DFT results

Task: estimate the ωB97X-D3(BJ) result for gaseous CoCp(CO)(py) (name: carbonyl(cyclopentadienyl)(pyridine)cobalt) (remark: a ground state's spin is unsure).
Answer: Hirshfeld charge of the cobalt atom 0.09 e, Hirshfeld partial charge on the cyclopentadienyl (Cp) ligand -0.23 e, Hirshfeld (stockholder) charge of bound CO -0.08 e, Hirshfeld population charge on the pyridine ligand 0.21 e, Hirshfeld N_α − N_β for the Co atom 1.86 and Cp spin population (Hirshfeld) 0.16

Task: estimate the ωB97X-D3(BJ) result for gaseous CoCp(py)⁻ (doublet, anion of: (cyclopentadienyl)(pyridine)cobalt).
Answer: Hirshfeld charge of the cobalt atom 0.08 e, Hirshfeld partial charge on the cyclopentadienyl (Cp) ligand -0.50 e, Hirshfeld population charge on the pyridine ligand -0.58 e, Hirshfeld N_α − N_β for the Co atom 1.80, Cp spin population (Hirshfeld) 0.07 and Hirshfeld-partitioned spin population on coordinated pyridine -0.88

Q: What does ωB97X-D3(BJ) give for gaseous Co(acac)(C2H4)⁺ (quartet, cation of: (acetylacetonato)(ethylene)cobalt)?
A: The Hirshfeld charge of the cobalt atom is 0.57 e, the net Hirshfeld charge on the acetylacetonato ligand is 0.07 e, the Hirshfeld charge of the ethene ligand is 0.36 e, the Hirshfeld N_α − N_β for the Co atom is 2.67, the sum of Hirshfeld atomic spin populations over the acac ligand is 0.29 and the summed Hirshfeld spin population over the C2H4 ligand atoms is 0.04.

Q: What does ωB97X-D3(BJ) give for gaseous Co(MeCp)(C4H6)⁺ (doublet, cation of: (butadiene)(methylcyclopentadienyl)cobalt)?
A: The Hirshfeld charge of the cobalt atom is 0.21 e, the total Hirshfeld charge of the CH₃C₅H₄ fragment is 0.37 e, the Hirshfeld charge on the butadiene ligand is 0.42 e, the Hirshfeld N_α − N_β for the Co atom is 0.97, the net spin on the CH₃C₅H₄ ligand in the Hirshfeld scheme is 0.00 and the Hirshfeld spin population on the butadiene ligand is 0.04.